DFT results

crystal, space group, case, functional, remark, surface energy [J/m²]
(101̄0)-oriented hexagonal Zn₃CuNb₂ surface, P6₃/mmc, 13.0 Å thick film, DFT (PBEsol), -, 2.0
(111)-oriented L12 Ni₃Ge surface, -, 6.1 Å thick film, DFT-LDA, doubtful: it includes the strain energy of another functional's geometry, 2.1
(100)-oriented stannite CdAg₂GeSe₄ surface, -, 14.7 Å thick film, HSE06 hybrid DFT, -, 0.5
(100)-oriented tetragonal Al₂ScSi surface, I4̄m2, 7.7 Å thick film, HISS, doubtful: it includes the strain energy of another functional's geometry, 1.3
(001)-oriented clinopyroxene cobalt metagermanate surface, -, 7.4 Å thick film, GAM, doubtful: it includes the strain energy of another functional's geometry, 1.1
(110)-oriented orthorhombic ordered Cd₀.₅Zn₀.₅S surface, Pmc2₁, 6.8 Å thick film, N12, doubtful: it includes the strain energy of another functional's geometry, 0.3
(100)-oriented tetragonal Fe₄YGe₂ surface, P4₂/mnm, 10.7 Å thick film, PET-OMat-S (machine-learned potential), -, 1.7
(112̄0)-oriented monoclinic ZnBeS₂ surface, Cm, 7.2 Å thick film, MS1, doubtful: it includes the strain energy of another functional's geometry, 0.4
(100)-oriented tetragonal AlPt₂CaSi surface, P4/nmm, 16.5 Å thick film, N12, doubtful: it includes the strain energy of another functional's geometry, 1.3
MgCd2S3, Immm, "(001) surface, 11.3 Å film", BEEF-vdW, doubtful: it includes the strain energy of another functional's geometry, 0.6
(100)-oriented tetragonal FeNb₂ surface, I4/mmm, 4.7 Å thick film, PET-OMat-S (machine-learned potential), -, 2.4
(100)-oriented tetragonal Ni₂ZrSi₂ surface, P4/nmm, 7.6 Å thick film, r2SCAN meta-GGA, -, 2.0